DD-PBE0 on HSE06 geometries run on theta-Al2O3, fluorine atom occupying an oxygen lattice site (F_O), charge 0, spin 1/2, on the O site with 3 Al at a mean 1.79 Å, about Cs symmetry, nucleus: Al with 1 F at 1.81 Å and 5 O at 1.82 to 2.00 Å, 3.51 Å from the atom with the most spin (remark: this charge is never the stable one) finished: ²⁷Al nuclear quadrupole coupling constant (NQCC) = 4.35 MHz, site spin magnetisation (Voronoi-cell integration) = 0.008 electrons
HSE06-D3(BJ)//r2SCAN+rVV10 run on α-cristobalite SiO2(101) surface with 4.9 single silanol groups/nm², reaction O-H* + Si2Cl6 → O-SiCl3* + SiHCl3 (first ligand exchange; SiCl3 = trichlorosilyl), in-plane supercell area of 1.63 nm² finished: computed band gap of the thin slab before the reaction step (surface states included) = 7.75 eV, slab HOMO energy vs. vacuum before reaction = -9.19 eV, E_LUMO of the slab vs. vacuum (before the step) = -1.44 eV, computed band gap of the thin slab at the transition state (surface states included) = 4.45 eV, computed HOMO–LUMO gap of the thin slab after reaction (including surface states, any gaseous by-product removed) = 7.53 eV, energy of the slab's highest occupied state with respect to vacuum after reaction and desorption of any gaseous byproduct = -8.91 eV
rev-vdW-DF2 run on Cl-transfer step from adsorbed SiH2Cl2 to the Cu(111) surface, SiH2Cl2* → SiH2Cl* + Cl* (remark: this method missed its lab check) finished: E_TS − E_IS, with the adsorbed reactant as initial state = 0.42 eV, transition-state energy relative to the gas-phase reactant = -0.02 eV
r2SCAN meta-GGA run on Mo [Im-3m], Se on Mo's site at the top of the slip by 1/2[1-11] on (110) finished: selenium Bader net charge at the nearest site to the fault plane = -0.91 e, d_NN(Se), site closest to fault plane = 2.678 angstrom, Bader charge of Se far from the fault = -0.89 e, nearest-neighbor distance of Se far from the fault = 2.744 angstrom, relaxation volume far from the fault = -0.6 Å³
LAK on r2SCAN geometries run on In-Ga-Zn oxide (amorphous, 4:2:3 metal atomic ratio), O atom (bonded to 2 In, 1 Ga and 1 Zn; 3.26 Å from the defect) at an O vacancy (charge 0; the missing O was bonded to 3 In and 1 Zn; nearest metals Zn at 1.8 Å, In at 2.1 Å, In at 2.6 Å, In at 2.7 Å and Ga at 3.1 Å) (remark: such values missed their lab check; a learned potential made the glass) finished: C_Q (e²qQ/h) of ¹⁷O = -2.78 MHz
PBEsol (partly with r2SCAN force constants) + T-matrix and Boltzmann transport run on GaInO4Zn [R3m], scandium atom occupying a zinc lattice site (Sc_Zn), ordered structure, +1 charge state, defect concentration 1×10²⁰ cm⁻³, electron-phonon scattering neglected (remark: the same calculation in r2SCAN missed its lab check on dopants that give free carriers; the defect's scattering is probably a little low; the real, disordered material conducts heat much less well) finished: lattice thermal conductivity perpendicular to the c axis at 300 K = 24.2 W/(m·K), lattice thermal conductivity along the c axis at 300 K = 18.1 W/(m·K)
r2SCAN on HSE06 geometries run on rutile O2Ti, titanium monovacancy (V_Ti), charge -3, spin 1/2, about C1 symmetry, nucleus: Ti with 6 O at 1.86 to 2.11 Å, 3.2 Å from the atom with the most spin (remark: this charge is never the stable one) finished: ⁴⁷Ti quadrupolar coupling constant = -14.3 MHz, site spin magnetisation (Voronoi-cell integration) = -0.002 electrons
r2SCAN meta-GGA run on Co [Fm-3m], Mn–Mn solute pair (both atoms on Co lattice sites), 108-site supercell, 2.60 Å apart, on lattice sites 2.48 Å apart, sharing 4 host neighbours, parallel moments finished: relaxation volume difference ΔΩ_rel (pair minus sum of isolated defects) = 0.2 Å³, max. displacement of a matrix atom = 0.06 angstrom, net Bader charge of manganese = 0.47 e, shortest Mn-Co interatomic distance = 2.49 angstrom, off-center displacement of Mn = 0.06 angstrom
rev-vdW-DF2 run on dissociation of adsorbed Al(CH3)2ClF into adsorbed Al(CH3)2F and Cl on the Al/Rh-terminated RhAl(110) surface finished: Al-Cl bond length in the transition state (breaking bond) = 2.60 angstrom, modulus of the imaginary harmonic frequency of the transition structure on a rigid slab = 59 1/cm, net QTAIM charge on the adsorbate in the transition state = -0.85 e, ZPVE correction to the forward barrier height = 0.01 eV
LAK on r2SCAN geometries run on In-Ga-Zn oxide (amorphous, 1:1:2 metal atomic ratio), Ga atom (bonded to 5 O; to 4 O without the defect; 3.14 Å from the defect) at an O vacancy holding one H (charge -1; as H on metal; the missing O was bonded to 2 Ga and 1 Zn; nearest metals In at 1.8 Å, Zn at 2.1 Å, Ga at 2.7 Å, In at 3.0 Å and Ga at 3.1 Å) (remark: such values missed their lab check; a learned potential made the glass; it may ionize in a larger cell; metals trap two of the electrons, and in HSE06 such forms are almost never as stable as charge +1) finished: ⁷¹Ga quadrupolar coupling constant C_Q = 17.3 MHz
rev-vdW-DF2 run on the reaction CHNH* → HCN* + H* on N/Ti-terminated TiN(100) finished: N-H bond length in the transition state (breaking bond) = 1.35 angstrom, modulus of the imaginary harmonic frequency of the transition structure on a rigid slab = 1149 1/cm, net QTAIM charge on the adsorbate in the transition state = -0.38 e, ZPVE correction to the forward barrier height = -0.17 eV
r2SCAN+rVV10 run on (110)-oriented silicon with hydrogen surface termination outside the reaction site, gain peak (mostly the Si-H stretch of SiH2 bonded to Ge and Si) in the infrared difference spectrum (after less before, reacting groups only, field normal to the surface, 20 cm-1 line width) of the step Si2H6(g) → Si2H5* + H* (at two bonded surface atoms (bare Ge and bare Ge)), in-plane cell area of 1.3 nm² (remark: not checked against measurements; this method's intensities are noisy on Si and Ge, and weak ones by twofold or more; the product may have lower forms) finished: integrated absorption intensity A gained per cell, as for one IR line of equal height = 9.2 km/mol